Calculated properties

| crystal | symmetry | system | method | electronic density of states near the Fermi level (within about 0.4 eV) [states/eV per atom] |
|---|---|---|---|---|
| Cu3AsS4 | I-42m | - | LDA | 0.235 |
| triclinic SrZn3Ga9 intermetallic | P-1 | Va_Ga× (6-fold site), periodic cell with 26 atoms | r²SCAN+SOC | 0.341 |
| SrNi2Zn3 | P6/mmm | - | rev-vdW-DF2 | 0.513 |
| monoclinic magnesium palladium silver silicide (Mg4PdAg2Si) | C2/m | - | MGGAC | 0.273 |